tetragonal Be5CoNi3 (space group I4mm, tetragonal) | r2SCAN | compression modulus 193 GPa
tetragonal Cu2Se4SiZn (space group I-42m, tetragonal) | r2SCAN | compression modulus 72 GPa
LiBa3Ta2O5(BO3)2F (space group Amm2) | r2SCAN | ε(0) 23.1
GaAlSb2 (space group I-42d) | r2SCAN+rVV10 | compression modulus 57 GPa
monoclinic FSbSe2Sn (space group C2/m, monoclinic) | HSE06+D3 | calculated band-gap energy 1.09 eV
orthorhombic Al2CdS4 (space group Cmcm, orthorhombic) | r2SCAN | magnetic moment 0.00 μ_B/atom
zincospiroffite (O8Te3Zn2) | r2SCAN | magnetic moment 0.00 μ_B/atom
monoclinic BeCu2O4Si (space group Pc, monoclinic) | HSE06 | calculated band-gap energy 2.50 eV
AgGaSeS (space group Cc) | TASK | calculated direct–fundamental bandgap difference (TASK) 0.00 eV
MgCd4Ge2Te4Se3 (space group P3m1) | r2SCAN | mass density 5.43 g/cm^3 | energy relative to competing phases 45 meV/atom | atomization energy per atom 2.74 eV/atom
triclinic ordered In0.25Ga1.75O3 (space group P-1, triclinic) | HSE06 | V/N 10.9 Å³ per atom
cubic Ru3Sc4Sn (space group Im-3m, cubic) | PBEsol | formation enthalpy -0.51 eV/atom
KVCl6 (space group R-3), (11-20) surface | r2SCAN+rVV10 | specific surface energy 0.15 J/m^2
KMn2FeO6 (space group Cmcm), temperature: 300 | Boltzmann equation in r2SCAN+U (remark: without scattering by spins) | orientation-averaged phonon thermal conductivity at room temperature from r²SCAN+U Boltzmann transport calculations 9.84 W/m·K | r2SCAN+U phonon thermal conductivity at room temperature in the direction of poorest heat conduction 1.76 W/m·K | lattice thermal conductivity anisotropy κ_max/κ_min at room temperature (r2SCAN+U) 8.1
orthorhombic S3SnTi (space group Pnma, orthorhombic), carriers: electrons | HSE06 with spin-orbit coupling where it matters, at 300 K | conduction-band DOS effective mass from HSE06 2.99 mₑ
monoclinic CuGaGe2P4 (space group Pc, monoclinic) | r2SCAN+rVV10 | mass density 4.36 g/cm^3 | energy relative to competing phases 13 meV/atom | atomization energy per atom 3.92 eV/atom
tetragonal Be2CoTi (space group I4/mmm, tetragonal) | r2SCAN | formation enthalpy -0.20 eV/atom
orthorhombic Ca2F2NbO4Ta (space group Pbcm, orthorhombic) | r2SCAN | V/N 12.7 Å³ per atom
rhombohedral IrO6Rh3 (space group R3, rhombohedral) | r2SCAN | formation enthalpy -0.80 eV/atom
GaGeSe (space group P3m1) | r2SCAN+D4 | V/N 24.1 Å³ per atom
BaPtSi3 (space group I4mm) | r2SCAN | compression modulus 96 GPa
cubic CdSiSr (space group F-43m, cubic) | r2SCAN+rVV10 | modulus of rigidity 19 GPa | Young's modulus of elasticity 51 GPa
trigonal As8Se3Si6 (space group P31m, trigonal) | HSE06 with spin-orbit coupling where it matters, at 300 K | conduction-band DOS effective mass from HSE06 2.51 mₑ
rhombohedral AlO3Rh (space group R3m, rhombohedral) | Boltzmann equation in r2SCAN | relative coherence contribution to the lattice thermal conductivity at room temperature (BTE, r2SCAN) 0.21 % | ratio of maximum to minimum directional lattice thermal conductivity at room temperature from the Boltzmann transport equation with the r2SCAN functional 2.35 | minimum over directions of the lattice thermal conductivity κl at room temperature from r2SCAN Boltzmann transport 47.58 W/m·K | average frequency-normalised phonon linewidth at room temperature (Boltzmann transport, r2SCAN) 0.41 % | average κL at room temperature (BTE, r2SCAN) 90.47 W/m·K